Task: estimate the r²SCAN result for Ag3 Ga8 In3 (No. 71).
Answer: volume per atom 19.6 Å³/atom

Task: estimate the r2SCAN+rVV10 result for Li1 Te2 Tl1 (No. 122).
Answer: volume per atom 33.6 Å³/atom

Q: What does r2SCAN+U give for Cr1 Li2 O8 Tc3 (No. 160)?
A: The volume per atom is 10.3 Å³/atom.

Task: estimate the r2SCAN+rVV10 result for Br2 I1 Li3 (No. 44).
Answer: volume per atom 26.8 Å³/atom

Task: estimate the r2SCAN+rVV10 result for C11H16ClNO2 (No. 2).
Answer: volume per atom 8.8 Å³/atom

Task: estimate the r2SCAN+rVV10 result for Ca4 N1 Te2 (No. 139).
Answer: volume per atom 25.6 Å³/atom

Task: estimate the r²SCAN result for Al3 Hf1 Sc2 (No. 74).
Answer: volume per atom 19.0 Å³/atom

Q: What does r²SCAN give for Mg4 Pd1 Zn2 (No. 166)?
A: The volume per atom is 18.5 Å³/atom.

Q: What does r²SCAN give for Ru1 Sc1 Y1 (No. 107)?
A: The volume per atom is 22.5 Å³/atom.

Q: What does r²SCAN give for Ca2 Ga6 Pt1 (No. 164)?
A: The volume per atom is 18.9 Å³/atom.

Q: What does r2SCAN+rVV10 give for Ba1 Ce1 Se4 (No. 12)?
A: The volume per atom is 28.2 Å³/atom.

Q: What does r²SCAN give for Ag1 Al4 Ga5 (No. 12)?
A: The volume per atom is 18.2 Å³/atom.